Calculated properties

DFT-PBE gives the (100) surface plane of GeSiO4 (Cmmm, no. 65) (6.1 Å thin film) a surface energy per unit area of 0.7 J m⁻².
DFT (LDA) gives the (10-10) surface plane of moncheite (platinum ditelluride) (14.0 Å thin film) (remark: doubtful: it includes the strain energy of another functional's geometry) a surface energy per unit area of 0.8 J m⁻².
PBE+D3 gives the (100) surface plane of Zn4CdSSe4 (Imm2, no. 44) (4.1 Å thin film) (remark: doubtful: it includes the strain energy of another functional's geometry) a surface energy per unit area of 0.5 J m⁻².
PET-OMat-S (machine-learned potential) gives the (111) surface plane of YB6 (yttrium hexaboride) (Pm-3m, no. 221) (11.8 Å thin film) a surface energy per unit area of 1.4 J m⁻².
DFT (LDA) gives the (111) surface plane of CeB6 (cerium hexaboride) (Pm-3m, no. 221) (4.7 Å thin film) (remark: doubtful: it includes the strain energy of another functional's geometry) a surface energy per unit area of 2.0 J m⁻².
DFT-PBE gives the (11-20) surface plane of NbTaCN (R3m, no. 160) (6.3 Å thin film) a surface energy per unit area of 2.7 J m⁻².
r2SCAN+rVV10 predicts that the (11-20) surface plane of CdPbTe2 (R-3m, no. 166) (9.0 Å thin film) has a surface energy per unit area of 0.4 J m⁻².
PET-OMAD-S (machine-learned potential) gives the (001) surface of ZnWO4 (P2/c) (7.5 Å film) a surface energy per unit area of 1.2 J m⁻².
DFT-PBE predicts that the (100) surface plane of Ni2LaSi2 (I4/mmm, no. 139) (6.1 Å thin film) (remark: doubtful: it includes the strain energy of another functional's geometry) has a surface energy per unit area of 1.4 J m⁻².
DFT-PBEsol predicts that the (11-20) surface plane of SnC (tin carbide) (P3m1, no. 156) (7.1 Å thin film) has a surface energy per unit area of 1.0 J m⁻².
DFT-PBE predicts that the (010) surface plane of Pb6SSe2Te3 (C2/m, no. 12) (6.6 Å thin film) (remark: doubtful: it includes the strain energy of another functional's geometry) has a surface energy per unit area of 0.4 J m⁻².
DFT-PBE gives the (100) surface of In3PAsSb (Imm2) (4.4 Å film) a surface energy per unit area of 0.3 J m⁻².
DFT-PBEsol gives the (010) surface plane of AlGa2InP4 (Cm, no. 8) (5.9 Å thin film) a surface energy per unit area of 0.8 J m⁻².
MACE-MPA-0 (machine-learned potential) gives the (110) surface plane of MoGeSi (I4mm, no. 107) (11.6 Å thin film) a surface energy per unit area of 1.5 J m⁻².
DFT (LDA) predicts that the (001) surface plane of Sn2Ni3Cu2 (C2/m, no. 12) (9.7 Å thin film) (remark: doubtful: it includes the strain energy of another functional's geometry) has a surface energy per unit area of 1.6 J m⁻².
DFT (r2SCAN) gives the (110) surface plane of zircon-type lutetium orthovanadate (I41/amd, no. 141) (9.9 Å thin film) (remark: doubtful: it includes the strain energy of another functional's geometry) a surface energy per unit area of 0.9 J m⁻².
DFT (LDA) gives the (11-20) surface plane of PtSTe (P3m1, no. 156) (3.8 Å thin film) (remark: doubtful: it includes the strain energy of another functional's geometry) a surface energy per unit area of 0.8 J m⁻².
EAM (force field) gives the (100) surface plane of Ag2Pd (C2/m, no. 12) (6.9 Å thin film) a surface energy per unit area of 1.1 J m⁻².
DFT-PBEsol gives the (10-10) surface plane of CdHgS2 (P63mc, no. 186) (7.2 Å thin film) a surface energy per unit area of 0.3 J m⁻².
MACE-MPA-0 (machine-learned potential) predicts that the (110) surface plane of Au (gold) (Im-3m, no. 229) (9.3 Å thin film) has a surface energy per unit area of 0.7 J m⁻². As measured, Au (Fm-3m) has a mean surface energy of 1.39 J/m² (at melting point).
DFT (LDA) gives the (100) surface plane of WVSi4 (Cmmm, no. 65) (11.2 Å thin film) (remark: doubtful: it includes the strain energy of another functional's geometry) a surface energy per unit area of 2.5 J m⁻².
revPBE gives the (11-20) surface plane of CdSiP2 (cadmium silicon phosphide) (R3m, no. 160) (5.9 Å thin film) (remark: doubtful: it includes the strain energy of another functional's geometry) a surface energy per unit area of 0.3 J m⁻².
DFT-PBEsol gives the (110) surface of B2 CoFe (Pm-3m) (11.9 Å film) a surface energy per unit area of 2.6 J m⁻².
MEAM (force field) predicts that the (010) surface of PtNi2 (P21/m) (5.3 Å film) has a surface energy per unit area of 2.0 J m⁻².